First-principles data

- Sr<sub>2</sub>In<sub>3</sub>Bi<sub>2</sub> (C2/m): r2SCAN+rVV10 D(E<sub>F</sub>) 0.41 per eV per atom
- Nb<sub>2</sub>Rh<sub>9</sub>Cu (P4/mmm): DFT-r2SCAN D(E<sub>F</sub>) 0.86 per eV per atom